{"compound": "activated complex for fluorine diffusion into the (111) face of molybdenum", "system": "most weakly bound F adatom at a coverage of 5.8 atoms/nm² (3 per cell), the rest remaining adsorbed, between its most stable surface site and its most stable subsurface site within 2.15 Å of the surface", "method": "rev-vdW-DF2", "height of F above the clean surface's top atoms [Å]": -1.42, "distance from F to the nearest Mo [Å]": 2.03, "distance from F to the nearest other F of the layer [Å]": 3.76, "Bader charge of F [e]": -0.80}
{"compound": "the transition state for diffusion of F into the Ni-terminated δ-Ni2Si(100) surface", "system": "axes b < a < c, 1.9 F atoms/nm², between its most stable site on the surface and that up to 2.15 Å deep", "method": "rev-vdW-DF2", "remark": "the saddle leads to a state with a displaced host atom", "height of F above the clean surface's top atoms [Å]": -1.72, "distance from F to the nearest Si [Å]": 1.85, "distance from F to the nearest Ni [Å]": 2.20, "Bader charge of F [e]": -0.88}
{"compound": "subsurface interstitial F under the stepped Ir(211) surface", "system": "the most weakly bound atom of an adsorbed layer of 9.6 F atoms/nm² (7 per cell), with the others left on the surface, most stable site 2.15 to 4.3 Å deep", "method": "rev-vdW-DF2", "height of F above the clean surface's top atoms [Å]": -3.53, "distance from F to the nearest Ir [Å]": 2.03, "distance from F to the nearest other F of the layer [Å]": 5.14, "Bader charge of F [e]": -0.62}
{"compound": "atomic F on the stepped Rh(211) surface", "system": "1.4 F atoms/nm², most stable site", "method": "rev-vdW-DF2", "height of F above the clean surface's top atoms [Å]": 1.60, "distance from F to the nearest Rh [Å]": 2.10, "Bader charge of F [e]": -0.60}